First-principles data

Q: What does DFT-PBEsol give for magnesium- and zirconium-codoped wurtzite AlN, with 8.33% and 8.33% of cation sites occupied, respectively (fully relaxed, single Al40Mg4Zr4N48 SQS, single domain) (remark: not checked against measurements)?
A: The stiffness coefficient C11 is 329 GPa, the stiffness coefficient C12 is 138 GPa, the stiffness coefficient C13 is 115 GPa, the stiffness coefficient C33 is 277 GPa and the stiffness coefficient C44 is 98 GPa.

Q: What does PW6B95-D3(BJ)//ωB97X-D3(BJ) give for the entrance-channel complex of the gas-phase RhCl(PF3)2 + Si2H6 → Rh(SiH3)2Cl(PF3)2 oxidative addition (S = 0) (remark: not checked against measurements)?
A: The enthalpy relative to the separated reactants at 298 K is -97.1 kJ/mol.

Task: estimate the HSE06 at r2SCAN's lattice result for Si on Hf's site next to Sr on Hf's site in monoclinic HfO2 (P21/c) (charge -2, C1 symmetry, local vibrational mode: the 2nd highest of 3) (remark: its lab check passed, but had no case like this).
Answer: harm. freq. 895 cm⁻¹

Task: estimate the DFT-HSE06 result for a Si atom (bonded to 4 O at 1.61 to 1.63 Å; 5.6 Å into the amorphous SiO2 from the interface) in a stack of SiO2/Si0.25Ge0.75(001) stack (unstrained substrate) (remark: one small model of the interface; the alloy is an ordered stand-in).
Answer: ground-state Si partial charge from intrinsic atomic orbitals 1.86 e

Task: estimate the ωB97M-V//r2SCAN+rVV10 result for the reaction Al(hfac)* + 2 F* → AlF2(hfac)(g) at the added Al atom (originally bonded to 5 F) on alpha-AlF3 (01-12) slab with one surplus AlF3 formula unit on the surface (1.92 nm² surface cell) (remark: not checked against measurements; a state may be metastable).
Answer: E_des(etch product) 3.03 eV

Q: What does RPBE//r2SCAN+rVV10 give for the reaction Zr(NMe2)4 → Zr(NMe2)3* + NMe2* (Zr(NMe2)4 = tetrakis(dimethylamido)zirconium) on bare Co(0001) (0.84 nm² cell) (remark: not checked against measurements)?
A: The reaction energy before product desorption, relative to the separated reactants is 1.00 eV.

Q: What does rev-vdW-DF2//r2SCAN+rVV10 give for the reaction O-H* + MoOF4 → O-MoOF3* + HF on model native oxide of Mo: a-MoO3, 4.1 OH nm⁻² (1.46 nm² supercell) (remark: r2SCAN+rVV10 missed its lab check on barriers; a lower path may exist; from a constrained structure, not a true saddle; one patch of a glass that a learned potential made)?
A: The activation barrier relative to the adsorbed state is 0.62 eV and the energy of the transition state with respect to the separated reactants is -0.22 eV.

Task: estimate the ωB97X-D3(BJ) result for gaseous CF3NF2⁺ (doublet, cation of: pentafluoromethylamine).
Answer: minimum Hirshfeld atomic charge q(F) 0.04 e, most positive Hirshfeld charge on a single F atom 0.14 e, stockholder (Hirshfeld) charge on C 0.37 e, stockholder (Hirshfeld) charge on N 0.23 e, minimum Hirshfeld spin population on any F atom 0.00 and highest Hirshfeld atomic spin density on any F atom 0.15

Task: estimate the DFT-PBEsol result for Co at the (10-12)[1-210] symmetric tilt grain boundary in hcp Ru (substituting for Ru, 2.92 solute atoms per nm²) (remark: the functionals differ on the solute's moment).
Answer: μ(Co solute) 0.00 Bohr magnetons

Task: estimate the PBE0-D3(BJ) result for the gas-phase reaction B(iPr)3 → BH(iPr)2 + propene (remark: the same calculation in ωB97M-V missed its lab check; the saddle lies below the separated products).
Answer: ΔH‡_298K for a single step 127.8 kJ/mol and single-step entropy of activation, ΔS‡, at 298 K and 1 bar -17 J/(mol K)

Task: estimate the RPBE on rescaled PBEsol geometries result for a free-standing 1.25 nm diameter [100] nanowire of Pt (Fm-3m) (32 atoms per repeat, 300 K, current along the wire) (remark: not checked against measurements).
Answer: ballistic Landauer conductance at μ − EF = -0.2 eV 14.6 G₀, ballistic Landauer conductance at μ − EF = -0.1 eV 16.3 G₀, ballistic Landauer conductance at μ − EF = +0.1 eV 18.2 G₀ and ballistic Landauer conductance at μ − EF = +0.2 eV 14.8 G₀

Task: estimate the DFT-HSE06 result for a substitutional lanthanum impurity at the hafnium site in HZO (Pc) (polar orthorhombic phase, Hf and Zr in alternate (001) planes, charge 0, spin 1/2, about C1 symmetry, nucleus: O with 2 Hf at 2.13 to 2.20 Å, 1 Zr at 2.27 Å and 1 O at 2.28 Å, with the most spin) (remark: a lower, rearranged state exists; the defect's images may have set the spin's place).
Answer: ¹⁷O A-tensor eigenvalue of smallest magnitude 30.4 MHz, ¹⁷O principal hyperfine coupling constant (middle by magnitude) 31.8 MHz, largest-magnitude principal value of the ¹⁷O hyperfine tensor -237 MHz and core contribution to the ¹⁷O Fermi contact term 77.0 MHz